First-principles data

* Nb5W3 intermetallic (Cmmm): HSE enthalpy of formation -0.02 eV atom⁻¹
* lead titanium oxide (PbTiO3) (C2/m): r2SCAN+rVV10 enthalpy of formation -2.54 eV atom⁻¹; vs experiment: PbTiO3 (macedonite, P4mm): formation enthalpy -1198.7 kJ/mol (298.15 K)